Computed values

r2SCAN+rVV10 predicts that a free-standing slab model of the anatase (I41/amd) TiO2 (101) surface containing 6 cation layers (2×1 supercell, non-passivated, 1 Ta_Ti and 1 N_O in each 39 Å² cell, dopants placed in the second cation layer) (remark: not checked against measurements) has a solution energy (taking up monoclinic TaON and giving off rutile TiO2) of 0.377 eV per Ta and a change in vacuum-level offset upon doping (face nearer the dopants minus far face) of 0.30 eV. PBEsol on r2SCAN+rVV10 geometries predicts that a freestanding (100)-oriented Hf0.5Zr0.5O2 thin film 6 cation layers thick, cut from the ferroelectric orthorhombic Pca2_1 phase (polar axis c, Hf and Zr in alternate planes, 1×2 cell, bare, doped with 1 Ta for Hf and 1 N for O per 51 Å² cell, dopants in the middle layers) (remark: not checked against measurements; the doped film is only metastable) has a solution energy for uptake of monoclinic TaON and release of monoclinic HfO2 of 0.542 eV per Ta.